Compound & Symmetry & Case & Functional & Remark & Result \\
\hline
zincite (ZnO) & - & P dopant on an O site, 0 charge state, S = 1/2, symmetry close to C1 & DFT-HSE06 & - & combined contribution of all oxygen atoms to the net spin magnetisation 0.25 electrons; combined contribution of all phosphorus atoms to the net spin magnetisation 0.55 electrons; combined contribution of all zinc atoms to the net spin magnetisation 0.20 electrons \\
low quartz (SiO2) & - & native O interstitial, -1 charge state, S = 1/2, symmetry close to C1 & r2SCAN on HSE06 geometries & - & combined contribution of all oxygen atoms to the net spin magnetisation 1.02 electrons; combined contribution of all silicon atoms to the net spin magnetisation -0.03 electrons \\
Si-I & - & complex of O at an interstitial site and a substitutional Pt atom, charge state -1, total spin 1/2, point group approx. Cs & PBEsol on HSE06 geometries & not a gapped ground state in this method; sensitive to the k-mesh & combined contribution of all oxygen atoms to the net spin magnetisation 0.00 electrons; combined contribution of all platinum atoms to the net spin magnetisation 0.10 electrons; combined contribution of all silicon atoms to the net spin magnetisation 0.89 electrons \\
rutile TiO2 & P4_2/mnm, no. 136 & titanium–oxygen divacancy, -1 charge state, S = 1/2, symmetry close to C1 & r2SCAN on HSE06 geometries & this charge is never the stable one & combined contribution of all oxygen atoms to the net spin magnetisation 1.08 electrons; combined contribution of all titanium atoms to the net spin magnetisation -0.08 electrons \\
monoclinic ZrO2 & - & oxygen divacancy, q = -1, S = 1/2, 4-fold and 4-fold coordinated O sites with mean Zr–O distances of 2.21 and 2.21 Å, approximate Ci symmetry & r2SCAN on HSE06 geometries & - & combined contribution of all oxygen atoms to the net spin magnetisation 0.23 electrons; combined contribution of all zirconium atoms to the net spin magnetisation 0.77 electrons \\